Simulation summary

## CdCa2I6 (C2/m), neutral Ca monovacancy, cell size N_atoms = 27
r2SCAN+rVV10 results
total magnetization of the cell: 2 Bohr magnetons
maximum local spin moment: 0.358 Bohr magnetons

## rocksalt indium monophosphide
DFT-LDA results
near-Fermi-level density of states (DOS, window half-width ≈ 0.4 eV): 0.539 states/eV per atom

## Ni3IrZr2Si4 (P-4m2), neutral interstitial H, cell size N_atoms = 40
r2SCAN meta-GGA results
maximum host-atom displacement Δr_max: 0.122 Å

## BaSc2O4 (I41/amd), Lu substituting for Sc, 1 in 8
HSE06 hybrid DFT results
ΔE_sub: 0.05 eV

## ordered MgSe0.5S0.5 (P-4m2)
GGA-PBEsol results
Debye temperature derived from elastic moduli: 284.3 K

## SrH2PbO2Br2 (Cm), (010) face, 4.0 Å slab
r2SCAN meta-GGA results
E_vac − E_CBM: 2.23 eV

## Ti3Sn (Pm-3n), neutral Ti-on-Sn antisite, 32-atom cell
HSE06 hybrid DFT results
near-Fermi-level density of states (DOS, window half-width ≈ 0.4 eV): 0.991 states/eV per atom

## CdZn3S2Se2 (P-4m2), N substituting for S, 1 in 8
r2SCAN+D3(BJ) results
ΔE_sub: 3.63 eV

## Mn5MoV4 (P4/mmm), (101) face, 11.2 Å slab
HSE06 hybrid DFT results
near-Fermi-level density of states (DOS, window half-width ≈ 0.2 eV): 0.328 states/eV per atom

## pyrite iridium(IV) oxide
HSE06 hybrid DFT results
near-Fermi-level density of states (DOS, window half-width ≈ 0.4 eV): 0.533 states/eV per atom

## Ce2Br5 (P21/m)
MS1 results
maximum local spin moment: 1.206 Bohr magnetons

## tetragonal IrV, Ga incorporated on the Ir sublattice, doped with 6.25% gallium
HSE06 hybrid DFT results
near-Fermi-level density of states (DOS, window half-width ≈ 0.4 eV): 0.560 states/eV per atom

## HfMoAs (P-62m)
PET-OMat-S (machine-learned potential) results
volume per atom: 17.0 Å³/atom

## Cr2VScO6 (R3)
vdW-DF2 results
maximum local spin moment: 2.670 Bohr magnetons

## WUB4 (Cmmm), Zr incorporated on the U sublattice, 1 out of 4
HSE06 hybrid DFT results
remark: doubtful
total magnetization of the cell: 5.16 Bohr magnetons

## PtCoWTi (Pmmm), Ta incorporated on the Ti sublattice, 1 out of 8
r2SCAN+SOC results
near-Fermi-level density of states (DOS, window half-width ≈ 0.4 eV): 0.778 states/eV per atom